Simulation summary

Crystal & Symmetry & System & Functional & Remark & Highest phonon wavenumber at q = 0 (without LO–TO splitting) [1/cm] \\
\hline
WNi2Si2 & I4/mmm & - & SevenNet-l3i5 (machine-learned potential) & without LO-TO splitting & 626 \\
Ru$_4$AgGa$_5$ & P4/mmm & - & DFT (PBEsol) & without LO-TO splitting & 230 \\
MgCd2ZnTe4 & P-42m & - & PET-MAD-S 1.6 (machine-learned potential) & without LO-TO splitting & 255 \\
NaMnAsO$_4$ & I$\bar{4}$ & - & DFT (PBEsol) & without LO-TO splitting & 773 \\
Hf$_4$IrRhCo$_2$ & Amm2 & - & MACE-MPA-0 (machine-learned potential) & without LO-TO splitting & 171 \\
VTaMoIr & F$\bar{4}$3m & - & PET-OMat-S (machine-learned potential) & without LO-TO splitting & 218 \\
C$_{10}$Br$_8$N$_2$ & P2$_1$/c & 3 GPa & rVV10 & without LO-TO splitting & 2075 \\
UZn2P2O10 & C2/m & - & PET-OMat-S (machine-learned potential) & without LO-TO splitting & 1046 \\
SrAu$_2$Se$_2$ & C2/c & - & DFT (PBEsol) & without LO-TO splitting & 220 \\
NaZnF$_3$ & R3c & - & DFT (PBEsol) & without LO-TO splitting & 501 \\
GaBiTe$_2$ & R$\bar{3}$m & - & MACE-MPA-0 (machine-learned potential) & without LO-TO splitting & 108 \\
WPtNi$_6$ & P4/mmm & - & DFT (PBEsol) & without LO-TO splitting & 270 \\